Calculated properties

DFT-r2SCAN run on amorphous indium gallium oxide (1:1 In:Ga) with one O replaced by N, charge +1, as N bonded to an O, with O bonded to Ga at 1.89 Å, Ga at 2.05 Å, and N bonded to Ga at 1.92 Å, Ga at 1.96 Å, In at 2.20 Å (remark: a learned potential made the glass) finished: O-N bond length = 1.502 Å, highest harmonic wavenumber of the defect with the host atoms frozen = 839 cm⁻¹, net atomic charge of that O from Bader analysis = -0.89 e, net atomic charge of that N from Bader analysis = -0.93 e
DFT-r2SCAN run on amorphous indium zinc oxide (5:1 In:Zn) with one O replaced by N, charge +1, as N bonded to an O, with O bonded to In at 2.22 Å, In at 2.45 Å, and N bonded to Zn at 1.91 Å, Zn at 1.97 Å, In at 2.11 Å (remark: a learned potential made the glass) finished: O-N bond length = 1.517 Å, highest harmonic wavenumber of the defect with the host atoms frozen = 764 cm⁻¹, net atomic charge of that O from Bader analysis = -0.86 e, net atomic charge of that N from Bader analysis = -0.88 e
DFT-r2SCAN run on amorphous indium zinc oxide (2:1 In:Zn) with one O replaced by N, charge +1, as N bonded to an O, with O bonded to Zn at 1.90 Å, Zn at 2.07 Å, Zn at 2.32 Å, and N bonded to Zn at 1.92 Å, In at 2.19 Å, In at 2.20 Å (remark: a learned potential made the glass) finished: O-N bond length = 1.549 Å, highest harmonic wavenumber of the defect with the host atoms frozen = 749 cm⁻¹, net atomic charge of that O from Bader analysis = -0.88 e, net atomic charge of that N from Bader analysis = -0.92 e
DFT-r2SCAN run on single N-for-O substitution in an amorphous oxide with cation composition In:Ga:Zn = 10:1:1, charge +1, as N bonded to an O, with O bonded to In at 2.13 Å, In at 2.20 Å, and N bonded to In at 2.15 Å, In at 2.16 Å, In at 2.20 Å (remark: a learned potential made the glass) finished: O-N bond length = 1.566 Å, highest harmonic wavenumber of the defect with the host atoms frozen = 726 cm⁻¹, net atomic charge of that O from Bader analysis = -0.91 e, net atomic charge of that N from Bader analysis = -0.89 e
DFT-r2SCAN run on single N-for-O substitution in an amorphous oxide with cation composition In:Ga:Zn = 3:1:1, charge +1, as N bonded to an O, with O bonded to Zn at 1.98 Å, Ga at 2.06 Å, Zn at 2.28 Å, and N bonded to In at 2.12 Å, In at 2.19 Å, In at 2.26 Å (remark: a learned potential made the glass) finished: O-N bond length = 1.549 Å, highest harmonic wavenumber of the defect with the host atoms frozen = 720 cm⁻¹, net atomic charge of that O from Bader analysis = -0.92 e, net atomic charge of that N from Bader analysis = -0.87 e
DFT-r2SCAN run on one N atom replacing one O atom in a-InGaZnO4 cooled at a rate of 270 K ps⁻¹, charge +1, as N bonded to an O, with O bonded to Ga at 1.85 Å, In at 2.35 Å, In at 2.42 Å, and N bonded to Zn at 1.99 Å, In at 2.08 Å, In at 2.28 Å (remark: a learned potential made the glass) finished: O-N bond length = 1.568 Å, highest harmonic wavenumber of the defect with the host atoms frozen = 723 cm⁻¹, net atomic charge of that O from Bader analysis = -0.95 e, net atomic charge of that N from Bader analysis = -0.84 e
DFT-r2SCAN run on single N-for-O substitution in an amorphous oxide with cation composition In:Ga:Zn = 1:1:4, charge +1, as N bonded to an O, with O bonded to In at 2.13 Å, In at 2.34 Å, and N bonded to Zn at 1.89 Å, Zn at 1.98 Å, Zn at 1.98 Å (remark: a learned potential made the glass) finished: O-N bond length = 1.546 Å, highest harmonic wavenumber of the defect with the host atoms frozen = 700 cm⁻¹, net atomic charge of that O from Bader analysis = -0.87 e, net atomic charge of that N from Bader analysis = -0.85 e
DFT-r2SCAN run on N on O's site in amorphous In-Ga oxide (In:Ga = 1:5), charge +1, as N bonded to an O, with O bonded to In at 2.10 Å, and N bonded to Ga at 1.85 Å, Ga at 1.95 Å (remark: a learned potential made the glass) finished: O-N bond length = 1.497 Å, highest harmonic wavenumber of the defect with the host atoms frozen = 831 cm⁻¹, net atomic charge of that O from Bader analysis = -0.84 e, net atomic charge of that N from Bader analysis = -0.92 e
DFT-r2SCAN run on single N-for-O substitution in an amorphous oxide with cation composition In:Ga:Zn = 2:1:1, charge +1, as N bonded to an O, with O bonded to Ga at 1.86 Å, In at 2.53 Å, and N bonded to Zn at 1.98 Å, In at 2.18 Å, In at 2.29 Å (remark: a learned potential made the glass) finished: O-N bond length = 1.532 Å, highest harmonic wavenumber of the defect with the host atoms frozen = 735 cm⁻¹, net atomic charge of that O from Bader analysis = -0.90 e, net atomic charge of that N from Bader analysis = -0.87 e
DFT-r2SCAN run on single N-for-O substitution in an amorphous oxide with cation composition In:Ga:Zn = 1:4:1, charge +1, as N bonded to an O, with O bonded to Ga at 1.86 Å, Zn at 2.37 Å, and N bonded to Ga at 1.98 Å, Ga at 2.02 Å, Ga at 2.04 Å (remark: a learned potential made the glass) finished: O-N bond length = 1.475 Å, highest harmonic wavenumber of the defect with the host atoms frozen = 891 cm⁻¹, net atomic charge of that O from Bader analysis = -0.88 e, net atomic charge of that N from Bader analysis = -0.91 e
DFT-r2SCAN run on single N-for-O substitution in an amorphous oxide with cation composition In:Ga:Zn = 1:3:2, charge +1, as N bonded to an O, with O bonded to Ga at 1.90 Å, Zn at 2.00 Å, Zn at 2.42 Å, and N bonded to Zn at 1.90 Å, Zn at 2.06 Å, In at 2.18 Å (remark: a learned potential made the glass) finished: O-N bond length = 1.523 Å, highest harmonic wavenumber of the defect with the host atoms frozen = 780 cm⁻¹, net atomic charge of that O from Bader analysis = -0.91 e, net atomic charge of that N from Bader analysis = -0.82 e
DFT-r2SCAN run on N on O's site in amorphous In-Ga oxide (In:Ga = 3:1), charge +1, as N bonded to an O, with O bonded to In at 2.07 Å, In at 2.53 Å, and N bonded to In at 2.10 Å, In at 2.11 Å, In at 2.18 Å (remark: a learned potential made the glass) finished: O-N bond length = 1.472 Å, highest harmonic wavenumber of the defect with the host atoms frozen = 893 cm⁻¹, net atomic charge of that O from Bader analysis = -0.85 e, net atomic charge of that N from Bader analysis = -0.90 e
DFT-r2SCAN run on single N-for-O substitution in an amorphous oxide with cation composition In:Ga:Zn = 2:1:2, charge +1, as N bonded to an O, with O bonded to In at 2.20 Å, Zn at 2.34 Å, and N bonded to Zn at 1.87 Å, Ga at 1.88 Å, In at 2.16 Å (remark: a learned potential made the glass) finished: O-N bond length = 1.513 Å, highest harmonic wavenumber of the defect with the host atoms frozen = 791 cm⁻¹, net atomic charge of that O from Bader analysis = -0.86 e, net atomic charge of that N from Bader analysis = -0.92 e
DFT-r2SCAN run on single N-for-O substitution in an amorphous oxide with cation composition In:Ga:Zn = 1:1:2, charge +1, as N bonded to an O, with O bonded to Zn at 2.11 Å, In at 2.23 Å, Zn at 2.41 Å, and N bonded to Zn at 2.03 Å, Zn at 2.10 Å, In at 2.18 Å (remark: a learned potential made the glass) finished: O-N bond length = 1.543 Å, highest harmonic wavenumber of the defect with the host atoms frozen = 709 cm⁻¹, net atomic charge of that O from Bader analysis = -0.91 e, net atomic charge of that N from Bader analysis = -0.85 e
DFT-r2SCAN run on amorphous indium zinc oxide (1:1 In:Zn) with one O replaced by N, charge +1, as N bonded to an O, with O bonded to In at 2.12 Å, In at 2.26 Å, and N bonded to Zn at 1.96 Å, In at 2.14 Å, Zn at 2.15 Å (remark: a learned potential made the glass) finished: O-N bond length = 1.513 Å, highest harmonic wavenumber of the defect with the host atoms frozen = 743 cm⁻¹, net atomic charge of that O from Bader analysis = -0.89 e, net atomic charge of that N from Bader analysis = -0.80 e
DFT-r2SCAN run on single N-for-O substitution in an amorphous oxide with cation composition In:Ga:Zn = 2:3:1, charge +1, as N bonded to an O, with O bonded to In at 2.12 Å, In at 2.13 Å, and N bonded to Ga at 1.86 Å, In at 2.15 Å (remark: a learned potential made the glass) finished: O-N bond length = 1.509 Å, highest harmonic wavenumber of the defect with the host atoms frozen = 798 cm⁻¹, net atomic charge of that O from Bader analysis = -0.91 e, net atomic charge of that N from Bader analysis = -0.85 e